Simulation summary

Compound & Space group & Case & Method & Remark & Isotropic hyperfine coupling constant of ⁶⁷Zn [MHz] & b(⁶⁷Zn) (hyperfine convention A∥ = a + 2b) [MHz] \\
\hline
zinc-blende GaP & F-43m, no. 216 & (Zn$_\text{Ga}$–H$_\text{i}$) defect complex, charge -1, spin 1/2, about Cs symmetry, nucleus: Zn with 4 P at 2.33 to 2.42 Å and 1 H at 2.44 Å, part of the defect, 3.89 Å from the atom with the most spin & PBEsol on HSE06 geometries & this charge is never the stable one; the isotropic part lacks core polarization & 33.2 & 1.92 \\
wurtzite AlN & - & (Mg$_\text{Al}$–Zn$_\text{Al}$) defect complex, charge +1, spin 3/2, about C1 symmetry, nucleus: Zn with 4 N at 1.92 to 2.07 Å, part of the defect, 4.92 Å from the atom with the most spin & PBEsol on HSE06 geometries & the ground state is unsure; the isotropic part lacks core polarization & -16.9 & -0.78 \\
wurtzite GaN & P6$_3$mc, no. 186 & (Cd$_\text{Ga}$–Zn$_\text{Ga}$) defect complex, charge -1, spin 1/2, about C1 symmetry, nucleus: Zn with 4 N at 2.00 to 2.02 Å, part of the defect, 2.01 Å from the atom with the most spin & PBEsol on HSE06 geometries & the isotropic part lacks core polarization & -17.1 & -5.19 \\
bixbyite In$_2$O$_3$ & Ia-3, no. 206 & (Zn$_\text{In}$–Zn$_\text{In}$) defect complex, charge -1, spin 1/2, on the In site with 6 O at a mean 2.18 Å and the In site with 6 O at a mean 2.19 Å, about C1 symmetry, nucleus: Zn with 6 O at 2.07 to 2.25 Å, part of the defect, 2.07 Å from the atom with the most spin & DFT-HSE06 & this charge is never the stable one; the isotropic part lacks core polarization & -25.3 & 1.68 \\